DFT results

We ran r²SCAN on aluminum [Fm-3m, #225] (under a constant hydrostatic pressure of 8 GPa, in tension along [111], other stresses relaxed, stress and strain counted from the hydrostatic state) and found that its distance between the Al-Al neighbours that the load stretches most (at 12.5% tensile strain) is 2.967 Å, its distance between the Al-Al neighbours that the load stretches most (at 15% tensile strain) is 3.013 Å and its distance between the Al-Al neighbours that the load stretches most (at 17.5% tensile strain) is 3.059 Å.